Computed values

## Zn3GeAl (#186)
PBEsol results
remark: doubtful: the k-mesh, or the interpolation on it, may be too coarse
average DOS within approximately ±0.2 eV of the Fermi level: 0.288 states/eV per atom

## TiAu5 (Cmmm), at 15 GPa
PBEsol results
average DOS within approximately ±0.2 eV of the Fermi level: 0.718 states/eV per atom
spin polarization near E_F: 24.08 %
maximum local spin moment: 0.411 Bohr magnetons

## WRu (#51)
r2SCAN results
average DOS within approximately ±0.2 eV of the Fermi level: 0.997 states/eV per atom
average Fermi velocity: 3.911 10⁵ m/s
polarization-averaged intraband plasma energy: 6.556 eV
ρ_0λ averaged over transport directions: 6.177 10⁻¹⁶ Ω m²

## CdSn (#221)
rVV10 results
average DOS within approximately ±0.2 eV of the Fermi level: 0.485 states/eV per atom

## AgTaPt2 (#25)
r²SCAN-L results
average DOS within approximately ±0.2 eV of the Fermi level: 0.579 states/eV per atom
average Fermi velocity: 5.212 10⁵ m/s

## YPt3P (#107)
PBEsol results
average DOS within approximately ±0.2 eV of the Fermi level: 0.363 states/eV per atom
modulus of rigidity (Hill average): 70.30 GPa
Young's modulus (Voigt–Reuss–Hill average): 187.9 GPa
C11: 249.2 GPa
C12: 167.2 GPa
C13: 141.3 GPa

## Y2GaSi2 (#127)
PBEsol results
remark: doubtful: the k-mesh, or the interpolation on it, may be too coarse
average DOS within approximately ±0.2 eV of the Fermi level: 0.364 states/eV per atom

## Hf2CrN3 (#71), biaxial ε_∥ = +0.75%, (001) plane
OFR2 results
average DOS within approximately ±0.2 eV of the Fermi level: 0.271 states/eV per atom
spin polarization near E_F: -22.18 %
maximum local spin moment: 2.683 Bohr magnetons

## TaTi2W3 (#123)
PBEsol results
average DOS within approximately ±0.2 eV of the Fermi level: 1.366 states/eV per atom

## SrAuZn2Sn (I4mm)
AM05 results
average DOS within approximately ±0.2 eV of the Fermi level: 0.366 states/eV per atom

## Ti2CSi MAX phase, biaxial ε_∥ = +1.5%, (0001) plane
PBEsol results
remark: doubtful
average DOS within approximately ±0.2 eV of the Fermi level: 0.382 states/eV per atom

## molybdenum monoarsenide (MoAs) (#187), uniaxial strain ε = -1% along [0001]
HSE06 results
average DOS within approximately ±0.2 eV of the Fermi level: 0.335 states/eV per atom
average Fermi velocity: 6.904 10⁵ m/s

## SrCuAsF (#129)
PBEsol+D3(BJ) results
average DOS within approximately ±0.2 eV of the Fermi level: 0.379 states/eV per atom

## V4CN (#164)
r2SCAN results
average DOS within approximately ±0.2 eV of the Fermi level: 0.553 states/eV per atom
polarization-averaged intraband plasma energy: 4.207 eV
free-carrier plasma energy in the ab plane: 4.019 eV
ω_p ∥ c: 4.560 eV
ρ_0λ averaged over transport directions: 10.71 10⁻¹⁶ Ω m²
ρλ perpendicular to the c-axis: 11.21 10⁻¹⁶ Ω m²

## Ca2Zn2Al (#71)
LDA results
average DOS within approximately ±0.2 eV of the Fermi level: 0.489 states/eV per atom

## VMoSi (#46), using the TiMoSi cell parameters
LDA (VWN) results
average DOS within approximately ±0.2 eV of the Fermi level: 1.066 states/eV per atom

## dicobalt silicide (Co2Si) (#225), biaxial ε_∥ = +1%, (001) plane
WC results
average DOS within approximately ±0.2 eV of the Fermi level: 1.501 states/eV per atom
average Fermi velocity: 2.905 10⁵ m/s
spin polarization near E_F: -28.81 %
maximum local spin moment: 0.201 Bohr magnetons

## In2AlGaN3Sb (#8)
r2SCAN results
remark: doubtful
average DOS within approximately ±0.2 eV of the Fermi level: 0.224 states/eV per atom

## LaNi2PN (#63)
AM05 results
average DOS within approximately ±0.2 eV of the Fermi level: 0.676 states/eV per atom

## ZnTi (P-6m2)
PBEsol results
average DOS within approximately ±0.2 eV of the Fermi level: 0.854 states/eV per atom
polarization-averaged intraband plasma energy: 3.774 eV
free-carrier plasma energy in the ab plane: 4.387 eV
ω_p ∥ c: 2.058 eV
ρ_0λ averaged over transport directions: 12.17 10⁻¹⁶ Ω m²
ρλ perpendicular to the c-axis: 9.391 10⁻¹⁶ Ω m²

## Sr2AuCoSi2 (P-4m2)
r2SCAN results
remark: not the ground state
average DOS within approximately ±0.2 eV of the Fermi level: 0.515 states/eV per atom
spin polarization near E_F: -0.55 %
maximum local spin moment: 1.513 Bohr magnetons

## V2WNb2 (#166)
OFR2 results
average DOS within approximately ±0.2 eV of the Fermi level: 1.316 states/eV per atom

## η-AuSn4 (#68)
HSE06 results
average DOS within approximately ±0.2 eV of the Fermi level: 0.384 states/eV per atom

## La2SbTe (#160)
r2SCAN results
average DOS within approximately ±0.2 eV of the Fermi level: 0.722 states/eV per atom
average Fermi velocity: 3.022 10⁵ m/s
polarization-averaged intraband plasma energy: 2.629 eV
free-carrier plasma energy in the ab plane: 2.927 eV
ω_p ∥ c: 1.898 eV
ρ_0λ averaged over transport directions: 24.40 10⁻¹⁶ Ω m²